Task: estimate the r2SCAN+rVV10 result for an unsupported (001) nanosheet comprising 5 cationic layers of m-HfO2 (P21/c) (before adsorption) (remark: not checked against measurements).
Answer: average cation Bader charge in cation layer 1 from the surface (averaged over both surfaces) 2.59 e, average cation Bader charge in cation layer 2 from the surface (averaged over both surfaces) 2.65 e and average cation Bader charge in cation layer 3 from the surface (averaged over both surfaces) 2.65 e

Task: estimate the HSE06-D3(BJ)//r2SCAN+rVV10 result for the reaction O-SiMe3* + AlCl3 → O-AlCl2* + SiMe3Cl (inhibitor's displacement; following O-H* + SiMe3(NMe2) → O-SiMe3* + HNMe2; the grafted Si is bonded to one O of the surface) on α-cristobalite SiO2(101) with 4.9 single silanols per nm² (1.63 nm² cell) (remark: not checked against measurements; other bonds change too).
Answer: net reaction energy including product desorption, from separated reactants to separated products -0.79 eV, reaction energy ΔE, separated reactants → adsorbed products (before desorption) -1.50 eV and product desorption energy 0.71 eV

Task: estimate the ωB97M-V//ωB97X-D3(BJ) result for SiH3Cl⁻(g) → SiH3(g) + Cl⁻(g) (remark: not checked against measurements; the ion is at best metastable).
Answer: D(0 K) 0.77 eV

Q: What does vdW-DF2 give for atomic H/Mo(110), clean surface (at an adsorbate coverage of 0.89 per square nanometre) (remark: the same calculation in r2SCAN+rVV10 missed its lab check)?
A: The adsorption energy E_ads (negative = exothermic) is -2.95 eV and the adsorption energy relative to ½ H2 is -0.51 eV.

Q: What does PBEsol on rescaled r2SCAN geometries (VASP) give for P substituting for As at an intrinsic stacking fault (ISF) on (111) in gallium monoarsenide (No. 216) (charge state 0, relative to its bulk site) (remark: not checked against measurements)?
A: The segregation energy E_seg (negative if favourable) in locally hexagonal stacking, 0.4 Å from the fault centre on the anion-face side is 0.006 eV, the segregation energy in a hexagonally stacked layer 2.9 Å from the fault centre towards the cation face is 0.007 eV and the site energy E_site in cubic (ABC) stacking at a distance of 3.7 Å from the central plane of the fault in the anion-face direction is 0.000 eV.

Q: What does ωB97M-V//ωB97X-D3(BJ) give for the gas-phase abstraction CoCl2 + CH3 → CoCl + CH3Cl?
A: The Eckart tunnelling factor κ at 100 °C for the highest TS is 1, the Eckart tunnelling factor κ at 200 °C for the highest TS is 1, the Eckart tunnelling factor κ at 300 °C for the highest TS is 1 and the Eckart tunnelling factor κ at 400 °C for the highest TS is 1.

Task: estimate the r2SCAN+rVV10 result for a surface Ru atom (bonded to 9 Ru, and to Br of the adsorbate; level with the adsorbate-free surface's top heavy atom; one of 6 alike) beside reacted Br2 (split into 2 × Br (on Ru)) on bare Ru(0001) (coverage 0.99 per nm²) (remark: other products may be lower).
Answer: smallest bond length d(Ru–Ru) 2.58 angstrom, largest bonded Ru–Ru distance 2.73 angstrom and surface–adsorbate Ru–Br bond length 2.60 angstrom

Q: What does LDA give for a rutile cell of 8 TiO2 formula units with 2 Ti replaced with Al and 1 O atom removed (lowest-energy config. found, fully strained (110) epi film on SnO2, SG P1) (remark: not checked against measurements)?
A: The energy cost of straining the stress-free cell is 314.3 meV per formula unit, the average in-plane stress σ_avg (> 0 for tension) is 15.7 GPa, the in-plane strain ε_∥ applied via the basal lattice parameter (> 0 for tension) is 4.90 % and the in-plane misfit strain from the c lattice constant (tensile positive) is 9.05 %.

Q: What does LAK on r2SCAN geometries give for an O atom (bonded to 4 In at 2.13 to 2.27 Å) in a-InZnO (In:Zn = 5:1) (melt-quench model no. 1, without defects) (remark: such values missed their lab check; a learned potential made the glass)?
A: The ¹⁷O QCC (C_Q) is 4.38 MHz.

Q: What does r2SCAN-D4//ωB97X-D3(BJ) give for gaseous AlEt3 (name: triethylaluminium) (remark: not checked against measurements; the ion is at best metastable)?
A: The AEA is 0.20 eV and the vertical detachment energy (VDE) of the anion is 0.87 eV.

Task: estimate the ωB97M-V//PBE0-D3(BJ) result for the gas-phase reaction Hf(OiPr)4 → HfH(OiPr)3 + Me2CO (remark: not checked against measurements).
Answer: heat of reaction at 298 K (ΔH, negative if exothermic) 206.0 kJ mol⁻¹, Gibbs free energy change of the reaction at 298 K and 1 bar 154 kJ mol⁻¹, Gibbs free energy change of the reaction at 500 K and 1 bar 116 kJ mol⁻¹ and Gibbs free energy change of the reaction at 700 K and 1 bar 78 kJ mol⁻¹

Task: estimate the r2SCAN+rVV10 result for CO2/Si(100)-(2×1) with OH and H on opposite ends of each dimer and every OH on the same side of the row (molecularly adsorbed at 0.85 per nm²) (remark: at best metastable, as a reacted form is lower in r2SCAN+rVV10).
Answer: d_min(H···O) for O-H···O hydrogen bonds donated by the surface 1.98 angstrom and maximum adsorption-induced C–O bond length change 0.005 angstrom